{"formula": "La1 Na2 S1 Te3 Y1", "sg": "Pm, no. 6", "xc": "optB88-vdW", "remark": "doubtful: it includes the strain energy of another functional's geometry", "enthalpy of formation [eV per atom]": -1.59}